{"compound": "a-InGaZnO4 (cooling rate 3 K/ps)", "system": "Ga atom (bonded to 4 O; 2.71 Å from the defect) at interstitial H (charge -1; as H on metal; nearest metals Zn at 1.5 Å, Ga at 2.5 Å, Ga at 2.7 Å, In at 2.9 Å and Ga at 3.0 Å)", "method": "HSE06 on r2SCAN geometries", "remark": "such values missed their lab check; a learned potential made the glass; usually not the lowest form at this charge; includes a lasting rearrangement of the glass", "⁷¹Ga quadrupolar coupling constant C_Q [MHz]": 11.5}
{"compound": "α-quartz SiO2", "space_group": "P3221", "system": "vacancy of O, charge -1, spin 1/2, about C1 symmetry, nucleus: O with 2 Si at 1.61 to 1.63 Å, 4.23 Å from the atom with the most spin", "method": "DD-PBE0 on HSE06 geometries", "remark": "a lower, rearranged state exists", "¹⁷O A_iso [MHz]": -4.42, "axial component of the ¹⁷O hyperfine tensor, (A∥ − A_iso)/2 [MHz]": -0.77, "¹⁷O quadrupole coupling constant [MHz]": -5.32, "spin density integrated over the atom's Voronoi cell [electrons]": 0.005}